DFT results

Crystal, Space group, Case, Theory, Remark, Result
amorphous Al₂O₃ with a surface fluorine density of 7.2 nm⁻², -, "S atom (bonded to H and C, and to Al of the surface) of intact adsorbed EtSH, adsorption density 0.90 nm⁻²", r2SCAN on r2SCAN+rVV10 geometries, "one small patch, and a learned potential made the glass; the surface is metastable, as it has a lower form; a bond of the surface opens", "net Bader charge of the sulfur atom in the ground state -0.18 e; QTAIM charge of S in the presence of the core hole, including the hole's charge -0.14 e; adsorbate Bader electron gain in the core-hole state (overstates charge transfer) 0.14"
bare NiAl(110), -, "S atom (bonded to H and C, and to Ni of the surface) of intact adsorbed MeSH, coverage 1.08 per nm²", r2SCAN on r2SCAN+rVV10 geometries, -, "net Bader charge of the sulfur atom in the ground state 0.01 e; QTAIM charge of S in the presence of the core hole, including the hole's charge -0.14 e; adsorbate Bader electron gain in the core-hole state (overstates charge transfer) 0.63"
Mo(110) (clean surface), -, "S atom (in CH3OS; bonded to O and C, and to 2 Mo of the surface) of reacted MeSO3H (split into CH3OS (on Mo), O (on Mo) and OH (on Mo)), adsorption density 0.89 nm⁻²", r2SCAN on r2SCAN+rVV10 geometries, other products may be lower, "net Bader charge of the sulfur atom in the ground state 0.38 e; QTAIM charge of S in the presence of the core hole, including the hole's charge 0.06 e; adsorbate Bader electron gain in the core-hole state (overstates charge transfer) 0.87"
quartz (silica), P3₂21, "S_O-Hᵢ associate, charge +1, atom: S with 1 H at 1.37 Å, 2 Si at 2.17 to 2.19 Å and 1 O at 2.80 Å, part of the defect", r²SCAN, -, net Bader charge on S in the ground state -0.86 e
"GaAs(100)-(2×2), ending in As-S pairs", -, surface S atom (bonded to As and 2 Ga; 0.4 Å below the surface's top heavy atom; one of 4 alike), r2SCAN on r2SCAN+rVV10 geometries, -, "net Bader charge of the sulfur atom in the ground state -0.76 e; QTAIM charge of S in the presence of the core hole, including the hole's charge -0.52 e"
hydroxylated (1̄11) face of monoclinic-phase HfO₂ bearing 2.3 terminal and 2.3 bridging OH groups per square nanometer, -, "S atom (bonded to H and C, and to Hf of the surface; donating an H bond to O) of intact adsorbed BuSH, adsorption density 0.76 nm⁻²", r2SCAN on r2SCAN+rVV10 geometries, -, "net Bader charge of the sulfur atom in the ground state -0.17 e; QTAIM charge of S in the presence of the core hole, including the hole's charge -0.14 e; adsorbate Bader electron gain in the core-hole state (overstates charge transfer) 0.21"
Ir(111) (clean surface), -, "S atom (bonded to 3 Ir of the surface) of reacted COS (split into CO (on Ir) and S (on Ir)), adsorption density 0.98 nm⁻²", r2SCAN on r2SCAN+rVV10 geometries, other products may be lower, "net Bader charge of the sulfur atom in the ground state -0.22 e; QTAIM charge of S in the presence of the core hole, including the hole's charge -0.30 e; adsorbate Bader electron gain in the core-hole state (overstates charge transfer) 1.09"
InN, P63mc, "S on N's site at the I2 stacking fault on (0001), charge +1", r²SCAN, -, "Bader charge on S at the site closest to the fault plane -1.04 e; nearest-neighbor distance of S on the site nearest the fault plane 2.492 angstrom; net atomic charge of S from Bader analysis, far from the fault -1.06 e; S nearest-neighbour distance far from the fault plane 2.492 angstrom"
cubic cobalt aluminide, Pm3̄m, "sulfur trapped by the cobalt vacancy, S coordination: 8 Al + 6 Co", r²SCAN, "run without spin, though r2SCAN would give the crystal moments", Bader charge on S -1.72 e; QTAIM atomic basin volume of S 18.5 Å^3
tungstenite (tungsten disulfide), P6₃/mmc, "Nb_W center, 2H polytype, experimental lattice constants, charge state -1", r²SCAN, -, average Bader charge of 6 S atoms 2.4 Å from the defect center -0.74 e; average Bader charge of 6 W atoms 3.2 Å from the defect center 1.33 e; average Bader charge of 3 S atoms 4.0 Å from the defect center -0.69 e
clean (100) surface of TiN, -, "S atom (bonded to H and C, and to Ti of the surface) of intact adsorbed HexSH, adsorption density 0.86 nm⁻²", r2SCAN on r2SCAN+rVV10 geometries, -, "net Bader charge of the sulfur atom in the ground state -0.06 e; QTAIM charge of S in the presence of the core hole, including the hole's charge -0.19 e; adsorbate Bader electron gain in the core-hole state (overstates charge transfer) 0.88"
clean (110) surface of RuAl, -, "S atom (bonded to H and C, and to 2 Ru of the surface) of intact adsorbed MeSH, adsorption density 1.00 nm⁻²", r2SCAN on r2SCAN+rVV10 geometries, "at best metastable, as a reacted form is lower", "net Bader charge of the sulfur atom in the ground state -0.08 e; QTAIM charge of S in the presence of the core hole, including the hole's charge -0.28 e; adsorbate Bader electron gain in the core-hole state (overstates charge transfer) 0.83"